a single Mo adatom on Mo(110) under 3% of biaxial tension by RPBE (remark: not checked against measurements) -> lowest hopping diffusion barrier 0.573 eV
Ag at the Cu(111)/TiN(111) coincidence interface with Ti-terminated TiN, A = 0.66 nm² per solute, coincidence lattice of 4:3 surface meshes, azimuthal rotation 30°, TiN strained by -2.4% and -2.4% by r²SCAN (remark: this method missed its lab check; an idealized interface, with no sites tried inside the TiN; the conductor would break within itself first) -> solute-induced change in the work of separation per solute atom in the Rice-Wang model, solute on the TiN side after fracture (negative = embrittling) -0.64 eV, change in interfacial work of separation ΔW_sep per area, solute on the TiN side after fracture -0.15 J/m^2
gallium arsenide, Au replacing Ga, charge state -2, free-carrier scattering neglected, defect concentration 1 × 10²⁰ cm⁻³ by HSE06 (partly with r²SCAN force constants) + T-matrix and Boltzmann transport (remark: the same calculation in r2SCAN missed its lab check on dopants that give free carriers; the defect's scattering is probably a little low; from a small supercell, whose images affect the defect strongly) -> lattice thermal conductivity at room temperature with defect scattering from force-constant changes only 29.4 W/m·K
(0001)-oriented β-Si3N4 with 6.0 NH2 and 6.0 NH surface species per nm², band of the C-C stretch of CH3 bonded to C (mixed with the wag of CH2 bonded to C and Si; one mode per cell) at the reacting site after the step N-H* + Si(nPr)Cl3 → N-Si(nPr)Cl2* + HCl, A_cell = 1.5 nm² by PBEsol (remark: such values missed their lab check in r2SCAN+rVV10; the product may have lower forms) -> harmonic vibrational frequency 1031 cm-1
a shorted capacitor of polar (Pca21) Hf0.5Zr0.5O2 (001) between Si-ended WSi2(001) electrodes, 8 cation planes thick, ordered alloy, tetragonal WSi2 strained to fit the film, abrupt single-domain model, polarization counted from cubic fluorite, at the interface that the polarization points toward by r²SCAN+rVV10 (remark: not checked against measurements; the film reconstructed here) -> N_contacts/A for Hf(film)–W(electrode) 5.7 per nm², shortest contact distance between film Hf and electrode W atoms 3.75 angstrom, mean interfacial bond length between film Hf and electrode W 3.90 angstrom
amorphous SiO2 surface with an OH density of 4.1 nm⁻², RuO4 adsorbed on a full inhibitor layer of pivalic acid (bound by tBuCOOH + OH* → C5H9O2* + H2O; 2.8 per nm²), less one molecule per cell,, slab cell with a surface area of 1.45 nm² by r²SCAN+rVV10 (remark: one patch of a glass that a learned potential made; the slab has a lower form) -> shortest distance from the molecule's O to the surface's Si 3.19 angstrom, Ru height of the precursor above the pristine layer's top heavy atom -2.0 angstrom, adsorbate net charge from Bader analysis -0.03 e
the gas-phase dissociative electron attachment e⁻ + Zn(EtCp) → Zn + EtCp⁻ by r²SCAN-D4//ωB97X-D3(BJ) (remark: not checked against measurements) -> thermochemical threshold E_th(0 K) -0.92 eV
monoclinic hafnia in P21/c, Pd replacing Hf, most stable geometry for each charge state by DD-r²SCAN (remark: not checked against measurements) -> lowest principal value of the force dipole tensor at defect charge q = 0 (positive when it dilates the crystal) -11.7 eV, middle principal value of the elastic dipole tensor P_ij at q = 0 (positive = expands the crystal) -1.7 eV, highest principal component of the elastic dipole tensor, P_max (charge state 0, positive for expansion of the host) 4.0 eV
clean (100) facet of the cubic polymorph of TaN (distorted structure), Si atom (in SiH2; bonded to 2 H, and to N and 2 Ta of the surface) of reacted trisilylamine (split into SiH2 (on N and Ta), 3 × H (on Ta) and H4NSi2 (on N and Ta)), at a coverage of 0.65/nm² by RPBE ΔSCF on r²SCAN+rVV10 geometries (remark: its lab check passed, but had no case like this; the thin slab distorts; the surface is metastable, as it has a lower form; the slab is probably too thin, so it may be 0.4 eV off; other products may be lower) -> E_B(Si 2p3/2) (E_F = 0, calibrated to one experimental line) 100.32 eV
monoclinic ZrO2, space group P21/c, doped with neodymium (12.5% of cation sites) and containing 3.12% compensating oxygen vacancies, 0 GPa, Zr28Nd4O62 quasirandom supercell, single configuration by r²SCAN+rVV10 -> mean Nd charge state from Bader partitioning, positive for electron loss 2.21 e, mean Zr charge state from Bader partitioning, positive for electron loss 2.67 e, mean O charge state from Bader partitioning, positive for electron loss -1.35 e
wurtzite GaN in P63mc, Fe on Ga's site next to a vacancy of N, charge +2, spin 2, about Cs symmetry, nucleus: Fe with 3 N at 1.93 Å, part of the defect and with the most spin by PBEsol on HSE06 geometries (remark: transition-metal guests' couplings missed their lab check; the orbital term is left out, and may be large) -> ⁵⁷Fe Fermi contact coupling -9.54 MHz, b(⁵⁷Fe) in A∥ = a + 2b -2.88 MHz
a free-standing (001) film of 5 cation layers cut from tetragonal (P42/nmc) ZrO2, indexed on a 3.6 × 3.6 × 5.2 Å cell, bare by r²SCAN+rVV10 (remark: not checked against measurements) -> mean cation–anion bond length in cation layer 1 (numbered from the surface, average of the two faces) 2.053 angstrom, mean cation–anion bond length in cation layer 2 (numbered from the surface, average of the two faces) 2.113 angstrom, mean cation–anion bond length in cation layer 3 (numbered from the surface, average of the two faces) 2.128 angstrom
gas-phase reaction CH3CH(CH3)NC(CH3)NC(CH3)CH3 → CH3C(CH3)NC(CH3)N + CH3CHCH3 by r²SCAN-D4//PBE0-D3(BJ) (remark: not checked against measurements) -> ΔH_r(T = 298 K) 283.6 kJ mol⁻¹
a-InGaZnO (In:Ga:Zn = 5:1:3), O atom (bonded to 3 In; 3.36 Å from the defect) at interstitial H (charge +1; as a hydroxyl; nearest metals In at 2.5 Å, In at 2.7 Å, Zn at 2.8 Å, In at 2.9 Å and In at 3.0 Å) by HSE06 on r²SCAN geometries (remark: such values missed their lab check; a learned potential made the glass) -> C_Q (e²qQ/h) of ¹⁷O 6.44 MHz
C2H6 adsorbed on the Ru (0001) facet by RPBE//rev-vdW-DF2 (remark: the same calculation in rev-vdW-DF2 missed its lab check) -> binding energy to the surface (negative if bound) 0.26 eV, ΔE_form (ref. CH4(g) and H2(g)) 1.09 eV
Ge4 La3 Pd4 in Immm, r2SCAN-relaxed structure, a < b < c by LAK -> Sharvin conductance per unit area through the (001) plane 0.245 ×10¹⁵ S/m², Sharvin conductance per unit area through the (100) plane 0.505 ×10¹⁵ S/m², Sharvin conductance per unit area through the (010) plane 0.402 ×10¹⁵ S/m², Sharvin conductance per unit area through the (110) plane 0.460 ×10¹⁵ S/m², Sharvin conductance per unit area through the (101) plane 0.503 ×10¹⁵ S/m², Sharvin conductance per unit area through the (011) plane 0.400 ×10¹⁵ S/m²
Cl-covered Si0.5Ge0.5(001)-2×1, strained to the lattice of Si (−2.0%), reaction H(g) + Cl* → HCl(g) (abstraction by a radical) at a surface Si atom, 2.36 nm² cell by RPBE//r²SCAN+rVV10 (remark: r2SCAN+rVV10 missed its lab check on barriers; one random arrangement of the alloy) -> transition-state energy relative to the adsorbed state 0.20 eV, E_TS − E(separated reactants) 0.25 eV, E_b,rev referenced to the adsorbed products 0.97 eV, E_a,overall incl. desorption (largest energy increase from any state to a later one) 0.25 eV
isolated neutral Mo–Pb diatomic system, projectile: Mo, target: Pb at rest, energy: lab frame, scattering: classical, potential: repulsive part, state: lowest found by scalar-relativistic r²SCAN (remark: not checked against measurements) -> nuclear stopping power per unit atomic number density at 146 eV 366 eV Å², nuclear stopping power per unit atomic number density at 439 eV 697 eV Å², nuclear stopping power per unit atomic number density at 1463 eV 1330 eV Å², nuclear stopping power per unit atomic number density at 4389 eV 2220 eV Å²
Σ57 (227)[1-10] symmetric tilt grain boundary in fcc Ir by r²SCAN + Landauer transport (remark: this method missed its lab check; may include another fault beside the boundary) -> specific resistance 0.433 fΩ m², average probability of electron reflection 47.0 %, Landauer conductance per unit cross-sectional area 1.085 ×10¹⁵ S/m²
F interstitial in amorphous InGaZnO4 (cooling rate 3 K/ps), -1 charge state, F as fluoride coordinated to one Ga (1.93 Å) and two Zn (2.12, 2.23 Å) by r²SCAN (remark: a learned potential made the glass) -> highest local vibrational mode frequency of the defect (harmonic, frozen host) 401 cm-1, atoms-in-molecules (AIM) charge on that fluorine atom -0.80 e
non-crystalline SiCN hydrogenated to 39 at.% H (cell formula Si36N22C28H54), reaction Si-C + CH3OH → Si-OCH3 + H-C of one molecule with one Si-C bond, molecule in place before attack on Si with 1 N and 3 C ligands, at one bond of length 1.96 Å selected for a low TS, leaving C attached to 1 H and 3 Si at 102°, 111° and 121° relative to the bond by r²SCAN+rVV10 (remark: the glass is a bond-switching model) -> net atomic charge on the attacked Si (Bader) 2.80 e, net atomic charge of the leaving C from Bader analysis -2.05 e, Bader charge of the oxygen from the molecule -1.18 e, Bader charge on the transferred H atom 0.60 e
NO on Si(100)-(2×1) bearing an OH–H pair on every dimer in the same-side (non-alternating) arrangement along the row, non-dissociative adsorption, θ = 0.85 nm⁻² by r²SCAN+rVV10 (remark: at best metastable, as a reacted form is lower in r2SCAN+rVV10) -> smallest H-acceptor separation among surface-donated O-H···N hydrogen bonds 2.07 angstrom, largest change in N-O bond length on adsorption -0.002 angstrom
a (100) superlattice of rutile TiO2 and ZrO2, 5 and 1 cation planes in turn, stress-free, space group P2, the ideal rutile cell's axes by PBEsol on r²SCAN+rVV10 geometries (remark: not checked against measurements; the rutile cell can't hold a distortion that may lower it) -> average oxygen Born charge along a -3.08 e, mean Born charge of oxygen in the b direction -3.10 e, site-averaged BEC of O along c -3.61 e
gaseous BF(NH3), name: amminefluoroboron by binary-encounter-Bethe (BEB) theory on Hartree-Fock orbitals with an ωB97M-V threshold (remark: not checked against measurements) -> Maxwellian-averaged ionization rate coefficient at an electron temperature of 2 eV 1.8e-16 m³/s, Maxwellian-averaged ionization rate coefficient at an electron temperature of 3 eV 1.3e-15 m³/s, Maxwellian-averaged ionization rate coefficient at an electron temperature of 5 eV 7.8e-15 m³/s, Maxwellian-averaged ionization rate coefficient at an electron temperature of 10 eV 3.9e-14 m³/s